First-principles data

1. P21/c Hf0.5Zr0.5O2 with 3.12% of the cations replaced by Ba, charge-balanced by O vacancies at 1.56% site concentration, epitaxially strained to the (111) plane of the polar phase at +3% biaxial strain, in its own lowest-energy orientation, single Zr16Hf15BaO63 SQS: HSE06 on r2SCAN+rVV10 geometries (remark: not checked against measurements) energy referenced to the polar Pca21 film -40.4 meV per formula unit
2. P21/c ZrO2 with 6.25% of the cations replaced by Ga, charge-balanced by O vacancies at 1.56% site concentration, epitaxially strained to the (111) plane of the polar phase at +1% biaxial strain, in its own lowest-energy orientation, single Zr30Ga2O63 SQS: r²SCAN (remark: not checked against measurements) energy referenced to the polar Pca21 film 34.2 meV per formula unit